Calculated properties

β-SiC, vanadium substitutional on carbon, charge state +3, V relaxed off-center, resembling an interstitial–vacancy pair / PBEsol (partly with r2SCAN force constants) + T-matrix (remark: not checked against measurements; the defect's scattering is probably a little low; a charged defect's resonance can depend on the cell's size) / lowest frequency of resonant phonon scattering, identified from phase shifts, sharp or broad 4.0 THz
bare Mo(110), loss peak (mostly the antisymmetric stretch of H bonded to Mo and Si; the higher in wavenumber of 2 such) in the infrared difference spectrum (after less before, reacting groups only, field normal to the surface, 20 cm-1 line width) of the step SiH2Cl* → SiH2* + Cl* (earlier: SiH2Cl2 dissociates at its bond to Cl), 1.1 nm² cell / r2SCAN+rVV10 (remark: not checked against measurements; the product may have lower forms) / I_IR lost per cell (one line of equal height) 3.9 km/mol
α-Al2O3, nitrogen substitutional on oxygen adjacent to a zinc substitutional on aluminum (N_O–Zn_Al), charge +1, spin 1/2, about C1 symmetry, nucleus: O with 3 Al at 1.83 to 1.94 Å and 1 Zn at 2.01 Å, 2.99 Å from the atom with the most spin / DD-PBE0 on HSE06 geometries (remark: this charge is never the stable one) / ¹⁷O A_iso -8.57 MHz / ¹⁷O anisotropic hfi parameter (A∥ − a)/2 -4.39 MHz / ¹⁷O quadrupolar coupling constant C_Q 1.98 MHz / net spin within the atom's Voronoi cell 0.023 electrons
O migration toward the Si-terminated (10-12) face of NbSi2 from below, O areal density 1.0 nm⁻², from the energetically preferred site 2.15–4.3 Å below the surface to that in the top 2.15 Å / RPBE on rescaled rev-vdW-DF2 geometries (remark: not checked against measurements; a lower route may have been missed; not the effective barrier, as the route passes a lower minimum that would trap the atom) / saddle-point energy relative to the initial site, ZPE not included 0.60 eV
Cu (Fm-3m), Br atom adsorption on the (111) surface, unreconstructed vicinal (557), A-type steps, 12.4 Å terraces, one Br per 7.6 Å of step, Br in an hcp site at the step, bound to 2 edge and 1 terrace Cu atoms / RPBE on rescaled PBEsol geometries (remark: not checked against measurements) / ΔE vs. lowest-energy terrace site -0.28 eV
MoP (P-6m2), In solute, element-rich limits at μ_i = μ_i(pure element) or where a vacancy formation energy reaches zero, other compounds neglected / r2SCAN meta-GGA (remark: this method missed its lab check) / Q (V_P mechanism, equilibrium, Mo-rich, from the most stable site) 3.65 eV / P-rich equilibrium activation enthalpy of diffusion via V_P, with its most stable site as the zero of energy 5.93 eV
silicon cluster Si(SiH3)2(OH)-H: Si-H cleavage by aqueous HF2⁻ with NH4⁺, 3 additional explicit water molecules, 1 M preassociated etchant, associative pathway / r2SCAN-D4/SMD//B3LYP-D4 (remark: this method missed its lab check; the change with temperature is unreliable) / log10 of the Eyring rate constant per bond (s⁻¹) at 80 °C and 1 M preassociated etchant 3.1
clean InP(110) slab, O atom (bonded to H and O) of intact adsorbed H2O2, areal coverage of 0.68 per square nanometer / r2SCAN ΔSCF on r2SCAN+rVV10 geometries (remark: not checked against measurements; at best metastable, as a reacted form is lower) / initial-state O 1s binding-energy shift referenced to O with H and O neighbors in gas-phase H2O2 0.47 eV
reaction CH3C(O)OOH + SiF(OH)(GeH3)2 → CH3COOH + SiF(OH)(GeH3)(OGeH3) in aqueous solution, solutes in molecular (undissociated) form, 1 M in pure water, implicit solvation only / DLPNO-CCSD(T)/CBS//B3LYP-D4 plus ωB97M-V/SMD solvation (remark: checked against only a few measurements) / reaction free energy at 25 °C -482.7 kJ mol⁻¹
reactant-complex minimum on the gas-phase potential energy surface for the protolysis AlH(CH3)2 + CH3C(O)OH → Al(CH3C(O)O)(CH3)2 + H2, in the singlet electronic state / PBE0-D3(BJ)//ωB97X-D3(BJ) (remark: not checked against measurements) / 298 K enthalpy referenced to the isolated reactants -118.8 kJ mol⁻¹
an extra Au atom in amorphous HfO2, charge +1, mean over cells / r2SCAN meta-GGA (remark: a learned potential made the glass) / QTAIM charge of Au at the start of migration 0.41 e / net spin moment at the initial site of the migration path 0.0 μ_B / nearest-neighbor distance of Au in the initial state of migration 2.02 angstrom / E_strain of the glass (initial state of migration) 1.05 eV
B1 MgO, rhenium substitutional on magnesium (Re_Mg), lowest-energy structure taken separately for each charge / DD-r2SCAN (remark: not checked against measurements) / E(2+/1+) - E_VBM 4.69 eV / pressure dependence of the (+2/+1) level above E_V, d(E_T − E_V)/dP -13 meV/GPa / pressure coefficient of E_C − ε(+2/+1) 78 meV/GPa
polar orthorhombic (Pca21) ZrO2 with Al on 12.5% of the cation sites and compensating vacancies on 3.12% of the O sites, with the dopants filling adjacent cation planes in turn, normal to the polar phase's c axis, stress-free, Zr28Al4O62 cell, single domain, axis 1 the long one and 3 along the polarization as counted from fluorite / HSE06 hybrid DFT (remark: not checked against measurements; the polar phase is strongly distorted) / elastic modulus C11 238 GPa / elastic modulus C22 366 GPa / elastic modulus C33 371 GPa / elastic modulus C23 119 GPa / elastic modulus C13 60 GPa / elastic modulus C12 94 GPa
a-InGaZnO (In:Ga:Zn = 2:3:1), O atom (neighbours Ga at 1.96 Å (which has 5 O), Zn at 2.06 Å (5 O), In at 2.11 Å (5 O), In at 2.32 Å (5 O); 2.42 Å from the defect) at an O vacancy (charge +2; the missing O was bonded to 2 In, 1 Ga and 1 Zn; nearest metals In at 2.1 Å, Ga at 2.2 Å, In at 2.3 Å, Zn at 2.6 Å and In at 3.2 Å), 1 eV broadening, energies calibrated against the measured ZnO peak / LAK with a full core hole on r2SCAN geometries (remark: such values missed their lab check; a learned potential made the glass) / O K-edge absorption onset at a cross section of 0.25 Mb 531.80 eV / absorption-weighted mean photon energy ⟨E⟩ at the O K edge from 528 to 548 eV 538.32 eV / O K-edge XANES peak energy (peak 1 of 2) 535.0 eV / energy position of oxygen K-edge XANES peak 2 of 2 537.4 eV
Ni2Al3 (P-3m1), interstitial boron diffusion, B on the Ni site with that Ni atom displaced, fastest direction, in the (001) plane, 1 bar each of B2H6 and H2, dilute limit, no compound formation / RPBE + harmonic transition-state theory on rescaled r2SCAN geometries and vibrations (remark: not checked against measurements; the lowest interstitial has a host atom off its site, which may take a high barrier to reach; in the undisturbed crystal it would dissolve less, bind to vacancies more strongly and perhaps move faster; reaching this path from the most stable site may cost more; beyond the dilute limit, so only a formal value) / log10 permeability in atoms/(m·s) at 800 °C 17.3
amorphous ternary oxide containing indium and gallium in a mole ratio of 1 to 2, In atom (bonded to 6 O at 2.02 to 2.50 Å), defect-free, melt-quenched sample 7 / r2SCAN with semicore states (remark: such values missed their lab check, which had only other elements; a learned potential made the glass) / indium-115 quadrupolar coupling C_Q 320 MHz
a-InGaZnO (In:Ga:Zn = 5:1:3), H atom (neighbours Zn at 1.67 Å (which has 4 O), In at 2.11 Å (5 O); nearest O at 2.63 and 2.79 Å) at an O vacancy holding one H (charge -1; as H on metal; the missing O was bonded to 2 In, 1 Ga and 1 Zn; nearest metals Ga at 1.8 Å, In at 2.1 Å, In at 2.2 Å, Zn at 2.2 Å and In at 3.5 Å) / HSE06 on r2SCAN geometries (remark: such values missed their lab check, which had only other elements; a learned potential made the glass; it may ionize in a larger cell; metals trap two of the electrons, and in HSE06 such forms are almost never as stable as charge +1) / nuclear quadrupole coupling constant C_Q of ²H 0.064 MHz / quadrupole asymmetry parameter η 0.07
GaAs (110) surface, bare before adsorption, with 17.7 × 10¹⁴ H atoms/cm² adsorbed, 1.35 nm² surface cell / r2SCAN+rVV10 (remark: a rebuilt layer, which a real surface needn't reach; from a provisional projection) / mean ICOHP per H–As bond, added H with 1 As neighbours -6.12 eV / mean H-As bond order (ICOBI) for added H bonded to 1 As 0.95
bare RuO2(110), ordered monolayer of the thiol C18H38S (R-SH → RS* + H*, R = octadecyl, H* on a surface anion) / rev-vdW-DF2 (remark: this kind of calculation missed its lab check; r2SCAN+rVV10's magnetism here may be an artefact; at one density or more, without spin, though the layer may be magnetic) / molecular areal density of lowest energy per molecule (candidates 2.55, 3.4 and 5.1) 2.55 molecules/nm²
rutile SnO2 (P42/mnm), Y on Sn's site, charge +1, spin 1, about C2v symmetry, nucleus: Y with 6 O at 2.12 to 2.40 Å, part of the defect, 2.4 Å from the atom with the most spin / r2SCAN on HSE06 geometries / net spin within the atom's Voronoi cell -0.013 electrons
hexagonal GaN, germanium substitutional on gallium adjacent to a manganese substitutional on gallium (Ge_Ga–Mn_Ga), lowest-energy structure taken separately for each charge / DD-r2SCAN (remark: the pair may not be bound; not checked against measurements) / E(2+/1+) - E_VBM 0.64 eV / pressure dependence of the (+2/+1) level above E_V, d(E_T − E_V)/dP 5 meV/GPa / pressure coefficient of E_C − ε(+2/+1) 32 meV/GPa
polar orthorhombic (Pca21) Hf0.5Zr0.5O2 with Al on 6.25% of the cation sites and Cl on 3.12% of the anion sites, stress-free, one quasi-random Hf15Zr15Al2O62Cl2 cell, single domain, axis 1 the long one and 3 along the polarization as counted from fluorite / r2SCAN meta-GGA (remark: not checked against measurements; uncertain, as one strain is very soft) / piezo coefficient d33 -2.7 pm/V / piezo coefficient d31 -10.8 pm/V / piezo coefficient d32 -2.1 pm/V / piezo coefficient d15 -10.3 pm/V / piezo coefficient d24 4.6 pm/V
adsorbed AlCl on Al/Ru-terminated RuAl(110) / detailed balance with unit sticking on r2SCAN+rVV10//rev-vdW-DF2 (remark: the same calculation in rev-vdW-DF2 missed its lab check on binding energies; the slab's lower magnetic state isn't used) / common logarithm of the desorption rate coefficient k_des in s⁻¹ at 200 °C -21.1 / common logarithm of the desorption rate coefficient k_des in s⁻¹ at 300 °C -14.7 / common logarithm of the desorption rate coefficient k_des in s⁻¹ at 400 °C -10.2
zinc-blende GaP (F-43m), O on P's site next to S on P's site, charge +1, spin 1/2, about Cs symmetry, nucleus: P with 4 Ga at 2.34 to 2.37 Å, 6.03 Å from the atom with the most spin / PBEsol on HSE06 geometries (remark: this charge is never the stable one) / net spin within the atom's Voronoi cell 0.012 electrons
solid Os(C12H13)(C5Me5) (C12H13 has SMILES CC1(C)C=CC=C2C=CC=C[C-]21), molecular crystal, space group P21/c, 4 formula units per primitive cell, hypothetical packing copied from the Ru analogue / rev-vdW-DF2 (remark: this method missed its lab check on differences between like compounds; this functional's sublimation energies depend on the pseudopotentials) / static sublimation energy without vibrational contributions 116.1 kJ mol⁻¹ / sublimation enthalpy at 298 K, estimated as the static lattice energy magnitude minus 2RT 111.1 kJ mol⁻¹ / energy cost of breaking up the lattice into free molecules without geometry relaxation 120.2 kJ mol⁻¹ / conformational energy change from the in-crystal to the relaxed gas-phase geometry -4.2 kJ mol⁻¹
H-covered Ge(110), reaction Si2H6(g) + H* → Si2H5* + H2(g) (exchange with a surface group; the molecule's Si atom gives one of its own H atoms to the leaving group, and takes the surface's) at a surface Ge atom, 1.36 nm² surface cell / RPBE//r2SCAN+rVV10 (remark: not checked against measurements) / E_ads of the unreacted molecule (negative = bound) 0.13 eV / overall reaction energy, from separated reactants to separated products 0.06 eV / energy of reaction from isolated reactants to adsorbed products, before any product desorbs 0.05 eV / E_des of the gaseous product 0.00 eV
ferroelectric LiTaO3 (R3c), interstitial Pt, with the pure elements as reservoirs / r2SCAN with HSE06 band edges (remark: a lower state may be missing; an unsure finite-size correction; the guest may have taken a host atom's site; not checked against measurements) / midgap formation energy 2.75 eV / defect charge state q (E_F at midgap) 4 e
amorphous ternary oxide containing gallium and zinc in a mole ratio of 5 to 1, Ga atom (bonded to 4 O and 1 H; to 6 O without the defect; 2.13 Å from the defect) at an O vacancy holding one H (charge +1; as H on metal; the missing O was bonded to 3 Ga; nearest metals Ga at 1.8 Å, Ga at 2.3 Å, Ga at 3.1 Å, Zn at 3.1 Å and Ga at 3.5 Å) / r2SCAN meta-GGA (remark: such values missed their lab check; a learned potential made the glass; the sign means little, as η is near 1) / ⁷¹Ga QCC (C_Q) 16.5 MHz / quadrupole asymmetry parameter η 0.94
zinc at the coincidence-lattice interface of iridium (111) with the nitrogen-terminated (111) face of TiN, solute coverage 1 atom per 1.02 nm², 16:13 coincidence cell, 13.9° rotation, TiN strained 0.8% and 0.8% / r2SCAN meta-GGA (remark: this method missed its lab check; an idealized interface, with no sites tried inside the TiN) / Δ(2γ_int) per solute atom in the Rice-Wang model, solute on the Ir fracture surface (negative = embrittling) -1.41 eV / Δ(2γ_int), solute on the Ir fracture surface -0.22 J/m^2
Si-terminated PtSi(011) with subsurface interstitial P, axes b < a < c, 1.3 P atoms/nm², most stable site up to 2.37 Å deep / rev-vdW-DF2 (remark: metastable, as a structure with a displaced host atom lies over 1 eV lower) / P vib. freq. (fixed host, min. of 3 modes) 232 cm^-1 / intermediate frequency among the three frozen-host vibrational modes of the phosphorus atom 307 cm^-1 / highest of three vibrational eigenfrequencies with only the P atom free to move 382 cm^-1
Si(100)-(2×1), with one OH and one H on each dimer, and every OH on the same side of the row, O atom (in CH2O; bonded to C, and to Si of the surface) of reacted HCHO (inserted into a surface Si-Si bond), coverage 0.85 per nm² / PBEsol ΔSCF on r2SCAN+rVV10 geometries (remark: not checked against measurements; the surface is metastable, as it has a lower form; other products may be lower) / O 1s XPS chemical shift referenced to the O atom bonded to C in the free HCHO molecule -3.28 eV
Ti diffusion along the coincidence interface of Mo(110) with β-Si3N4(0001), matched at 15:2 surface cells, rotated by 19.5°, Si3N4 strained by 3.6% and 1.5% / DFT (PBEsol) (remark: the same calculation in r2SCAN missed its lab check; an idealized interface) / E_m(Ti_Mo–V_Mo) along [-111] 3.03 eV / E_m(Ti_Mo–V_Mo) along [1-12] 3.03 eV / E_m of the Ti interstitial/interstitialcy along [-111] 3.93 eV / E_m of the Ti interstitial/interstitialcy along [1-12] 3.75 eV